Simulation summary

| crystal | symmetry | functional | average QTAIM atomic volume of V [Å3] | average QTAIM atomic volume of Fe [Å3] | average QTAIM atomic volume of Ni [Å3] |
|---|---|---|---|---|---|
| VFe2Ni5 | Fmm2 | r2SCAN | 9.5 | 10.7 | 11.7 |